According to r²SCAN+rVV10, orthorhombic Al₅Sb₃Te₃ (P222₁) has a volume of 30.4 Å³ per atom.

At the HSE06+TS (on r²SCAN+rVV10's structures) level, ZrTe3 (P21/m) (scheme: MBD-FI, parts: layers) shows a HSE06+TS exfoliation energy of 30.13 meV Å⁻².